Simulation summary

According to r2SCAN, a (100) film of Fe4NbB2 (about 8 Å thick (on the ordered crystal's own axes)) has a net spin moment of 1.41 μB/atom.

According to PBEsol, Ni4PtPd3Fe4Co4 (space group C2/m) has an avg. distance from Pd to its 12 NNs of 2.563 Å and an avg. distance from Pt to its 12 NNs of 2.565 Å.